Q: What does PBE0-D3(BJ)//ωB97X-D3(BJ) give for the gas-phase ion-pair formation e⁻ + CHFBr → CHBr⁺ + F⁻ + e⁻ (remark: not checked against measurements)?
A: The thermochemical threshold energy at 0 K is 10.65 eV.

Q: What does LAK give for LuNi in Pnma (r2SCAN structure, axes b < c < a)?
A: The mean Fermi velocity is 4.78 ×10⁵ m/s.